[derived from AMSET without the carriers' screening of phonons (r²SCAN's bands fitted to HSE06's, with spin-orbit coupling), and from the phonons' Boltzmann equation (r²SCAN+rVV10)] Sc2CdSe4 [Fd-3m]: p-type zT_max at 600 K with κ_lat extrapolated from 300 K = 0.167
[r²SCAN+U] Tl6TeO6 [R-3]: maximum zone-center phonon frequency without the nonanalytic correction = 635 cm-1, relative contribution of the strongest band to the total infrared intensity = 34 %, I_IR of the most intense line = 3325 km/mol per formula unit, volume-normalized sum of all IR mode intensities = 38.98 km/mol per Å³, frequency of the most intense IR-active mode = 352 cm-1
[DFT (r2SCAN)] Y4Mg3Sn [Im-3m]: rigidity modulus = 31 GPa, E = 79 GPa
[DFT (PBEsol)] Sc2BiO [P4/nmm]: ρ(300 K) with SOC for 8 nm × 8 nm wire = 46.3 micro-ohm cm
[DFT (r2SCAN)] Sc3SiTe2 [P-3m1]: average volume per atom = 24.0 Å^3/atom
[a calculation of effective masses (r²SCAN on HSE06's structure, without spin-orbit coupling)] α-Sr3(PO4)2 [R-3m]: energy separation between the CBM and the opposite-spin conduction band edge = 0.00 eV, interband spacing to the next-higher band at the electron band edge = 0.58 eV, closest approach in energy of the top valence band to the next lower band around the VBM = 0.00 eV, effective hole mass m_h* along the direction of smallest mass = 1.72 m_e, hole effective mass in the heaviest direction = 4.94 m_e, splitting between the spin-up and spin-down valence band maxima = 0.00 eV
[DFT (r2SCAN)] Ca2VN3 [C2/c]: calculated bandgap = 1.99 eV
[DD-RSH-CAM with spin-orbit coupling] CdGeAsP [I2_12_12_1]: calculated DD-RSH-CAM E_g(min. direct) − E_g(fundamental) = 0.00 eV
[DFT (r2SCAN)] Al3Sr [P6_3/mmc]: K_0 = 56 GPa
[DFT (r2SCAN)] SnVRh2 [I4/mmm]: K_0 = 192 GPa
[DFT (r2SCAN)] Y6Sr2BaO12 [P-6]: formation energy from the elements = -3.60 eV/atom
[DFT (r2SCAN)] ULi4O5 [I4/m]: K_0 = 88 GPa